First-principles data

When In0.1875Al0.8125N/GaN on GaN(0001) is calculated with HSE06+SOC, the calculated band gap of GaN is 3.22 eV.